DFT results

Task: estimate the r²SCAN+D3(BJ)-ATM+SOC result for the (110) surface of AlCuGe [F4̄3m] (slab thickness = 8.1 Å).
Answer: surface energy 1.19 J/m²

Q: What does DFT-LDA give for the (010) surface of ZnNiRh₄ [C2/m] (slab thickness = 11.8 Å) (remark: doubtful: it includes the strain energy of another functional's geometry)?
A: The surface energy is 3.05 J/m².

Task: estimate the HSE06 hybrid DFT result for the (101) surface of LaSc5Al4 [P4/mmm] (13.2 Å film) (remark: doubtful: it includes the strain energy of another functional's geometry).
Answer: surface energy 1.40 J/m²

Task: estimate the PET-OMat-S (machine-learned potential) result for the (010) surface of TcP₃ [Pnma] (slab thickness = 7.7 Å).
Answer: surface energy 1.45 J/m²

Task: estimate the r2SCAN meta-GGA result for the (0001) surface of Cu₉NiPt₂ [P3̄m1] (slab thickness = 12.5 Å).
Answer: surface energy 1.54 J/m²

Task: estimate the r2SCAN meta-GGA result for the (010) surface of PbSnS2 [C2/m] (6.2 Å film).
Answer: surface energy 0.42 J/m²

Q: What does PET-OMat-S (machine-learned potential) give for the (10-10) surface of Sc3NiAl3Si2 [P-62m] (11.3 Å film)?
A: The surface energy is 1.35 J/m².

Q: What does HSE06 hybrid DFT give for the (010) surface of Al₃Ag₃Co₂ [Cm] (slab thickness = 7.2 Å) (remark: doubtful: it includes the strain energy of another functional's geometry)?
A: The surface energy is 1.33 J/m².